formula & symmetry & case & method & remark & result \\
\hline
hexagonal Ti$_{5}$Sn$_{4}$ & #193 & neutral vacancy on the Ti sublattice (7-fold site), 36-atom cell, Ti-rich & optPBE-vdW & doubtful: it includes the strain energy of another functional's geometry & formation energy 1.10 eV \\
orthorhombic BaCaSn & #62 & (001) face, 14.3 Å film & HSE03 & doubtful: it includes the strain energy of another functional's geometry & surface energy per unit area 0.56 J m-2 \\
hexagonal ZrFe$_{6}$Ge$_{6}$ & #191 & (10$\bar{1}$1) face, 7.6 Å film & PBEsol & not the ground state & WF 4.64 eV \\
tetragonal Mg$_{4}$ScZn$_{5}$ & #123 & neutral vacancy on the Sc sublattice, 40-atom cell, from the pure elements & PBEsol & doubtful & formation energy 1.59 eV \\
kotulskite (PdTe) & #194 & Te-site Br, 1 in 24 & HSE12s & doubtful & electronic DOS in a window of about ±0.4 eV centered on the Fermi energy 0.367 states/eV per atom \\
tetragonal TiNi$_{3}$Al$_{4}$ & #139 & (100) face, 7.7 Å film & HSE06 & - & WF 4.43 eV \\
tetragonal Li$_{8}$N$_{2}$Te & #109 & Te-site Bi, 1 in 4 & vdW-DF-cx & doubtful: the moment doesn't fit the electron count, so bands are partly filled on this k-mesh & cell spin magnetic moment 0.581 μ_B; highest spin moment of any atom 0.114 μ_B \\
tetragonal Hf$_{5}$Cu$_{3}$ & #123 & neutral vacancy on the Cu sublattice (13-fold site), 32-atom cell & r2SCAN & - & electronic DOS in a window of about ±0.4 eV centered on the Fermi energy 0.749 states/eV per atom \\